DFT results

TaNbC (space group #156), m/n superlattice, m = 1, n = 1
functional: r2SCAN meta-GGA
DOS within ~0.4 eV of EF: 0.307 states/eV per atom
Hill shear modulus: 132.8 GPa
E_Hill: 339.2 GPa
highest zone-center phonon frequency of the computed cell: 635.5 cm-1
direction-averaged Drude plasma frequency: 3.362 eV
unscreened plasma energy in the basal plane: 3.254 eV

ScPbSe2 (space group P4/mmm)
functional: DFT (PBE)
DOS within ~0.4 eV of EF: 0.672 states/eV per atom
alloy formation enthalpy from the Fm-3m parent compounds ScSe and PbSe: 210.8 meV per atom

rock-salt TiN (space group Fm-3m)
functional: PBE+SOC
DOS within ~0.4 eV of EF: 0.404 states/eV per atom

L12 AgPt3 (space group Pm-3m)
functional: optB88-vdW
DOS within ~0.4 eV of EF: 0.924 states/eV per atom

CoNi3Al4 (space group #229)
functional: DFT (PBEsol)
DOS within ~0.4 eV of EF: 0.530 states/eV per atom
spin polarization around the Fermi energy: -8.70 %
maximum local spin moment: 0.446 Bohr magnetons
alloy formation enthalpy from the Pm-3m parent compounds NiAl and CoAl: 15.15 meV per atom

sodium (space group #194)
functional: DFT (PBEsol)
DOS within ~0.4 eV of EF: 0.464 states/eV per atom
Hill shear modulus: 4.13 GPa
E_Hill: 10.71 GPa
c11: 15.90 GPa
c12: 6.37 GPa
c13: 4.00 GPa
experiment: Na (bcc, Im-3m): shear modulus = 2.53 GPa (298 K), Young's modulus = 6.8 GPa

HfTiN2 (space group #129), m/n superlattice, m = 2, n = 2
functional: DFT (PBEsol)
DOS within ~0.4 eV of EF: 0.367 states/eV per atom
Hill shear modulus: 172.9 GPa
E_Hill: 428.7 GPa
VRH Poisson's ratio: 0.239
vL (polycrystal): 7.086 km/s
vt (polycrystal): 4.147 km/s

tungsten
functional: DFT (PBEsol)
DOS within ~0.4 eV of EF: 0.456 states/eV per atom
Hill shear modulus: 145.9 GPa
E_Hill: 381.3 GPa
c11: 538.8 GPa
c12: 223.6 GPa
c44: 138.6 GPa
experiment: shear modulus = 157 GPa (polycrystal, 298 K, typical value, isotropic), Young's modulus = 411 GPa (bcc), C11 = 501 GPa (bcc, single crystal, 298 K), C12 = 204 GPa (single crystal, 300 K), C44 = 151.4 GPa (bcc, single crystal, 298 K)